Computed values

Q: What does r²SCAN give for Ba2SiO4 [P21/m]?
A: The hole mass (at 2° from [101]) is 5.8 m_e and the hole mass (along b) is 8.3 m_e.

Q: What does r2SCAN+rVV10 give for the lithium silver plutonium chloride Li₂AgPuCl₈ [No. 2]?
A: The hole mass (at 2° from [1−10]) is 1.0 m_e and the hole mass (at 2° from the normal to the ab plane) is 5.3 m_e.

Q: What does r²SCAN give for the magnesium zinc tin fluoride Mg₂ZnSnF₈ [No. 65]?
A: The hole mass (along b) is 0.82 m_e, the hole mass (along c) is 2.2 m_e and the hole mass (along a) is 35 m_e.

Q: What does r²SCAN give for the potassium sodium molybdenum oxide K₃NaMo₂O₈ [No. 15]?
A: The hole mass (at 3° from the normal to the bc plane) is 7.4 m_e and the hole mass (along b) is 9.8 m_e.

Task: estimate the r2SCAN+rVV10 result for RbKGeSe2S [C2/m].
Answer: hole mass (along b) 0.69 m_e, hole mass (at 10° from c) 4.4 m_e and hole mass (at 10° from the normal to the bc plane) 8.9 m_e

Task: estimate the r2SCAN+rVV10 result for the thallium neodymium thulium sulfide Tl₄Nd₃TmS₈ [No. 166].
Answer: hole mass (in the ab plane) 0.53 m_e and hole mass (along c) 0.22 m_e

Task: estimate the r²SCAN result for the thallium hafnium fluoride Tl₂HfF₆ [No. 164].
Answer: hole mass (in the ab plane) 1.9 m_e and hole mass (along c) 2.5 m_e

Task: estimate the r2SCAN+rVV10 result for BiGeTe₃ [No. 162].
Answer: hole mass (in the ab plane) 0.72 m_e and hole mass (along c) 0.27 m_e

Q: What does r2SCAN+U give for the iron gold oxide FeAuO₃ [No. 12]?
A: The hole mass (along c) is 0.78 m_e and the hole mass (along b) is 7.2 m_e.

Task: estimate the r2SCAN+rVV10 result for the platinum rhodium oxide Pt₂RhO₆ [No. 12].
Answer: hole mass (at 15° from [101]) 0.98 m_e, hole mass (along b) 1.8 m_e and hole mass (at 26° from [10−1]) 7.5 m_e

Task: estimate the r2SCAN+U result for the cadmium chromium oxide Cd₂Cr₃O₈ [No. 2].
Answer: hole mass (at 14° from b) 1.6 m_e, hole mass (at 14° from the normal to the ab plane) 4.0 m_e and hole mass (at 7° from a) 4.7 m_e

Task: estimate the r²SCAN result for Cd₂SiAs₄ [No. 62].
Answer: hole mass (along c) 0.25 m_e, hole mass (along b) 0.42 m_e and hole mass (along a) 0.80 m_e

Task: estimate the r²SCAN result for the potassium beryllium scandium sulfide KBeScS₃ [No. 63].
Answer: hole mass (along a) 0.27 m_e, hole mass (along c) 2.4 m_e and hole mass (along b) 6.7 m_e

Task: estimate the r2SCAN+rVV10 result for Hg₂(H₄TeO₆)(H₆TeO₆)·2H₂O [No. 2].
Answer: hole mass (at 14° from the normal to the bc plane) 1.2 m_e, hole mass (at 7° from c) 4.0 m_e and hole mass (at 11° from the normal to the ac plane) 7.3 m_e

Q: What does r²SCAN give for the potassium bismuth neptunium oxide K₄BiNp₃O₁₂ [No. 12]?
A: The hole mass (normal to the bc plane) is 7.5 m_e and the hole mass (along b) is 9.9 m_e.

Task: estimate the r²SCAN result for BiRhTeO₆ [No. 163].
Answer: hole mass (in the ab plane) 2.7 m_e and hole mass (along c) 1.3 m_e

Q: What does r2SCAN+rVV10 give for (HCl)(Cl₂) [No. 2]?
A: The hole mass (at 24° from the normal to the bc plane) is 1.6 m_e, the hole mass (at 16° from [1−1−1]) is 3.5 m_e and the hole mass (at 18° from the normal to the ab plane) is 23 m_e.

Task: estimate the r2SCAN+rVV10 result for BaAg₂GeTeS₃ [No. 1].
Answer: hole mass (at 17° from the normal to the ab plane) 0.32 m_e, hole mass (at 14° from b) 0.47 m_e and hole mass (at 13° from [10−1]) 0.97 m_e

Q: What does r2SCAN+U give for NaCr(CO₃)(SO₄) [No. 4]?
A: The hole mass (along [101]) is 6.3 m_e and the hole mass (along b) is 15 m_e.

Q: What does r2SCAN+rVV10 give for Ge₂As₂Se₅ [No. 164]?
A: The hole mass (in the ab plane) is 0.25 m_e and the hole mass (along c) is 0.77 m_e.

Q: What does r²SCAN give for Fe2Se3S [Pm]?
A: The hole mass (at 12° from a) is 0.60 m_e, the hole mass (along b) is 1.1 m_e and the hole mass (at 12° from the normal to the ab plane) is 1.3 m_e.

Task: estimate the r2SCAN+rVV10 result for C15H10N2O2S [Cc].
Answer: hole mass (at 6° from the normal to the ab plane) 14 m_e and hole mass (along b) 27 m_e

Q: What does r²SCAN give for the francium sodium mercury fluoride FrNaHgF₆ [No. 149]?
A: The hole mass (in the ab plane) is 33 m_e.

Task: estimate the r²SCAN result for the barium silver mercury fluoride BaAgHgF₆ [No. 1].
Answer: hole mass (at 4° from [111]) 17 m_e and hole mass (at 13° from [11−1]) 42 m_e

Task: estimate the r²SCAN result for TlY(SeO4)2 [C2/m].
Answer: hole mass (at 20° from [10−1]) 2.1 m_e, hole mass (along b) 3.3 m_e and hole mass (at 16° from [101]) 6.7 m_e

Q: What does r2SCAN+rVV10 give for the rubidium thallium sulfide RbTlS [No. 62]?
A: The hole mass (along c) is 0.93 m_e, the hole mass (along b) is 3.9 m_e and the hole mass (along a) is 5.1 m_e.

Q: What does r²SCAN give for the strontium cobalt zirconium nitride SrCoZr₂N₄ [No. 63]?
A: The hole mass (along c) is 1.5 m_e, the hole mass (along b) is 4.9 m_e and the hole mass (along a) is 5.3 m_e.

Q: What does r²SCAN give for the cesium praseodymium actinium oxide Cs₄PrAc₃O₈ [No. 166]?
A: The hole mass (in the ab plane) is 1.3 m_e and the hole mass (along c) is 2.0 m_e.

Q: What does r²SCAN give for the cesium lanthanum plutonium oxide Cs₂LaPu₃O₁₂ [No. 12]?
A: The hole mass (along b) is 4.9 m_e and the hole mass (at 3° from a) is 5.9 m_e.

Q: What does r2SCAN+rVV10 give for Mg₂Sn₂As₃P [No. 5]?
A: The hole mass (at 14° from a) is 0.27 m_e, the hole mass (along b) is 0.63 m_e and the hole mass (at 14° from the normal to the ab plane) is 1.3 m_e.

Q: What does r2SCAN+rVV10 give for C₁₂H₁₈S₆ [No. 148]?
A: The hole mass (in the ab plane) is 5.4 m_e and the hole mass (along c) is 10 m_e.

Task: estimate the r²SCAN result for the copper scandium sulfide CuScS₂ [No. 62].
Answer: hole mass (along b) 0.72 m_e, hole mass (along c) 0.88 m_e and hole mass (along a) 1.3 m_e